Simulation summary

[PBEsol] SnGa3Zn4La2 (P-4m2), neutral interstitial Zn, 30-atom supercell, referenced to the pure elements: defect formation enthalpy ΔHf = 2.1 eV
[HSE06] AlCr4Te8 (F-43m), neutral Cr vacancy, 26-atom supercell, referenced to the pure elements (remark: doubtful: it includes the strain energy of another functional's geometry): defect formation enthalpy ΔHf = 3.1 eV
[r2SCAN] La3MgBa3Se8 (R-3m), neutral La antisite on the Ba site, 30-atom supercell, referenced to the pure elements: defect formation enthalpy ΔHf = 0.4 eV
[SevenNet-l3i5 (machine-learned potential)] Al2WTi4C3 (R3m), neutral W antisite on the Al site (next to 6 Al and 6 Ti), 40-atom supercell, referenced to the pure elements: defect formation enthalpy ΔHf = 1.8 eV
[optPBE-vdW] ordered AuBr0.5I0.5 (Cmme), neutral interstitial I, 32-atom supercell, referenced to the pure elements (remark: doubtful: it includes the strain energy of another functional's geometry): defect formation enthalpy ΔHf = 1.4 eV
[SevenNet-0 (machine-learned potential)] ordered W0.25Mo0.75S0.5Te1.5 (Pm), neutral Te vacancy (site 1 of 6), 24-atom supercell, referenced to the pure elements (remark: doubtful: it includes the strain energy of another functional's geometry): defect formation enthalpy ΔHf = 1.5 eV
[PET-OMat-S (machine-learned potential)] ordered Ag3In0.5Al0.5 (P4/mmm), neutral Al vacancy, 32-atom supercell, referenced to the pure elements: defect formation enthalpy ΔHf = 0.7 eV
[rVV10] GeNO2 (Pm), neutral Ge vacancy (site 1 of 2), 32-atom supercell, referenced to the pure elements: defect formation enthalpy ΔHf = 10.4 eV
[MACE-MPA-0 (machine-learned potential)] ordered Cd0.25Zn0.75S0.25Te0.75 (Pm), neutral Zn vacancy (site 3 of 3), 32-atom supercell, referenced to the pure elements: defect formation enthalpy ΔHf = 2.1 eV
[r2SCAN+D3(BJ)] ordered HfS0.6SeTe0.4 (P3m1), neutral interstitial Se, 45-atom supercell, referenced to the pure elements: defect formation enthalpy ΔHf = 1.7 eV
[HSE06] CdKCO3F (P-6c2), neutral F vacancy, 42-atom supercell, referenced to the pure elements (remark: doubtful: it includes the strain energy of another functional's geometry): defect formation enthalpy ΔHf = 5.3 eV
[PBEsol] InYGeS4 (P21), neutral Y antisite on the In site, 28-atom supercell, referenced to the pure elements: defect formation enthalpy ΔHf = -2.4 eV
[LDA] Al5Ge (Cmmm), neutral Al-on-Ge antisite, 36-atom cell, Ge-rich (remark: doubtful: it includes the strain energy of another functional's geometry): defect formation enthalpy ΔHf = -0.5 eV
[PBEsol] NbTi4ZrN6 (P3m1), neutral N vacancy (site 3 of 6), 48-atom supercell, referenced to the pure elements (remark: doubtful: the cells may differ in a second way, such as a distortion that only some of them made, so their differences needn't come from the stated change): defect formation enthalpy ΔHf = 3.0 eV
[r2SCAN-L] BiPt2Te3 (P-3m1), neutral Te antisite on the Bi site, 36-atom supercell, referenced to the pure elements (remark: doubtful: it includes the strain energy of another functional's geometry): defect formation enthalpy ΔHf = -0.3 eV
[vdW-DF3-opt1] Li2PdSb (F-43m), neutral Pd vacancy, 32-atom cell, from the pure elements (remark: doubtful: it includes the strain energy of another functional's geometry): defect formation enthalpy ΔHf = 1.4 eV
[SevenNet-l3i5 (machine-learned potential)] Zn2AgSr3Ba3 (P31m), neutral Sr vacancy, 27-atom supercell, referenced to the pure elements (remark: doubtful: it relaxed to a cell whose proportions differ from the given one's by over 8%): defect formation enthalpy ΔHf = 0.3 eV
[r2SCAN+D3(BJ)] ordered GaTe0.25Se0.375S0.375 (P1), neutral Te vacancy (site 2 of 2), 32-atom supercell, referenced to the pure elements: defect formation enthalpy ΔHf = 1.9 eV
[r2SCAN+rVV10+SOC] LaCu3Ga4 (P4/mmm), neutral Cu-on-Ga antisite, 32-atom cell, from the pure elements (remark: doubtful: it includes the strain energy of another functional's geometry): defect formation enthalpy ΔHf = 0.8 eV
[PET-OMAD-S (machine-learned potential)] VNb2Ta2N5 (P-6m2), neutral vanadium antisite on the Ta site, 40-atom supercell, referenced to the pure elements: defect formation enthalpy ΔHf = 0.1 eV
[MACE-MPA-0 (machine-learned potential)] IrNi3CuAl5 (P4mm), neutral Al-on-Ni antisite (next to 8 Al), 40-atom cell, from the pure elements: defect formation enthalpy ΔHf = 1.9 eV
[r2SCAN] Ir3Ru3W2 (P-6m2), neutral Ir vacancy, 24-atom supercell, referenced to the pure elements: defect formation enthalpy ΔHf = 3.7 eV
[r2SCAN+rVV10] Pt2Sn2TiSe10 (P3m1), neutral Li interstitial defect, 45-atom supercell, referenced to the pure elements: defect formation enthalpy ΔHf = -1.6 eV
[r2SCAN] AgAuCa4N2 (Pm), neutral Ag vacancy, 32-atom supercell, referenced to the pure elements (remark: doubtful): defect formation enthalpy ΔHf = 0.2 eV
[SG4] Zn6Ca2Si3 (P31m), neutral Ca antisite on the Zn site (7-fold site), 33-atom supercell, referenced to the pure elements (remark: doubtful: it includes the strain energy of another functional's geometry): defect formation enthalpy ΔHf = 0.8 eV
[LDA] YSc4Ir5 (P4/mmm), neutral Sc-on-Y antisite, 40-atom cell, from the pure elements (remark: doubtful: it includes the strain energy of another functional's geometry): defect formation enthalpy ΔHf = -0.1 eV
[optPBE-vdW] ordered InP0.5Sb0.5 (P1), neutral In antisite on the Sb site (site 1 of 2), 32-atom supercell, referenced to the pure elements (remark: doubtful: it includes the strain energy of another functional's geometry): defect formation enthalpy ΔHf = 1.3 eV
[optPBE-vdW] GeSeTe (C2), neutral Te antisite on the Se site, 36-atom supercell, referenced to the pure elements (remark: doubtful: it includes the strain energy of another functional's geometry): defect formation enthalpy ΔHf = 0.5 eV
[r2SCAN] Hf2YBa3O9 (P-3m1), neutral Ba vacancy (site 2 of 2), 30-atom supercell, referenced to the pure elements: defect formation enthalpy ΔHf = 9.9 eV
[rev-vdW-DF2] LaIr3Pt2 (P6/mmm), neutral Ir-on-Pt antisite, 36-atom cell, from the pure elements (remark: doubtful: it includes the strain energy of another functional's geometry): defect formation enthalpy ΔHf = 0.7 eV
[AM05] NiCoSi4 (Pmmn), neutral H interstitial defect, 24-atom supercell, referenced to the pure elements (remark: doubtful: it includes the strain energy of another functional's geometry): defect formation enthalpy ΔHf = 0.8 eV
[r2SCAN] InAl5P6 (C222), neutral In-on-P antisite (next to 4 Al), 24-atom cell, from the pure elements: defect formation enthalpy ΔHf = 4.2 eV